1. cubic La2FeVS6 (No. 225): GGA-PBEsol formation energy -1.3 eV per atom
2. CdSTe4 (Pmn21): GGA-PBE formation energy 0.1 eV per atom
3. Mg3ZnO4 (Pm-3m): DFT-LDA (remark: doubtful: it includes the strain energy of another functional's geometry) formation energy -2.8 eV per atom
4. SrV2C2 (P4mm), spins ferromagnetic: GGA-PBE formation energy -0.1 eV per atom
5. SnMoS4 (P3m1): rev-vdW-DF2 formation energy -0.5 eV per atom
6. tetragonal PbZrO3 (No. 99): GGA-PBEsol formation energy -2.5 eV per atom
7. cubic Sn2AuIn (No. 225): GGA-PBEsol (remark: doubtful: it includes the strain energy of another functional's geometry) formation energy 0.0 eV per atom
8. tetragonal PbBi2Te4 (No. 119): r²SCAN (remark: doubtful: it includes the strain energy of another functional's geometry) formation energy -0.2 eV per atom; vs experiment: PbBi2Te4 (R-3m): formation enthalpy -0.222 eV/atom
9. tetragonal NaCoFeF6 (No. 102): PBE+U formation energy -2.7 eV per atom
10. rock-salt HfN (Fm-3m): r²SCAN formation energy -2.0 eV per atom; vs experiment: formation enthalpy -369.4 kJ/mol (NaCl type)
11. Ti2WMoAl12 (P4/mmm): PET-OMat-S (machine-learned potential) formation energy -0.3 eV per atom
12. orthorhombic Mo2TiVO8 (No. 47): GGA-PBE formation energy -2.2 eV per atom
13. monoclinic Mg2GeSiN4 (No. 4): PET-OMAD-S (machine-learned potential) formation energy -1.0 eV per atom
14. monoclinic VPtSe2Te2 (No. 10): PBE+D3(BJ) formation energy -0.3 eV per atom
15. Ta3Nb2C5 (C2/m): r²SCAN formation energy -0.7 eV per atom
16. trigonal GaB2AsSb2 (No. 156): GGA-PBE formation energy 0.3 eV per atom
17. cubic LiAgGa2 (No. 225): vdW-DF2 formation energy -0.1 eV per atom
18. orthorhombic Sn2Si5Ge7 (No. 44), Imm2-type order, 43% pairs of dissimilar atoms: GGA-PBEsol formation energy 0.0 eV per atom
19. hexagonal Sn2CGe (No. 187): DFT-LDA formation energy 1.4 eV per atom
20. NbWO4 (Cmmm): GGA-PBEsol formation energy -2.3 eV per atom
21. PbAl2ZrO6 (P4/mmm): GGA-PBE formation energy -2.4 eV per atom
22. Ba2NbSnO6 (P4/mmm): GGA-PBE formation energy -2.5 eV per atom
23. trigonal Pd2Te2SeS (No. 156), P3m1-type order, 25% pairs of dissimilar atoms: PBE+D3(BJ) formation energy -0.3 eV per atom
24. hexagonal TaWMoP3 (No. 187), P-6m2-type order, 14% pairs of dissimilar atoms: r²SCAN formation energy -0.7 eV per atom
25. orthorhombic In5GaN6 (No. 25): MACE-MPA-0 (machine-learned potential) formation energy 0.0 eV per atom
26. trigonal MgMn5S3Se3 (No. 156): revPBE (remark: doubtful: it includes the strain energy of another functional's geometry) formation energy -0.7 eV per atom
27. Pd4ZnPb (P-6m2): GGA-PBE formation energy -0.3 eV per atom
28. tetragonal Ba3ZrHf2O9 (No. 123): DFT-LDA formation energy -3.8 eV per atom
29. trigonal PbSi2 (No. 156): MACE-MPA-0 (machine-learned potential) formation energy 0.4 eV per atom
30. monoclinic ScBP2 (No. 8): DFT-LDA (remark: doubtful: it includes the strain energy of another functional's geometry) formation energy -0.6 eV per atom
31. Ru4GePb (P-6): GGA-PBE formation energy 0.4 eV per atom
32. CdHg4Se5 (I-4m2): PET-MAD-S 1.6 (machine-learned potential) formation energy -0.4 eV per atom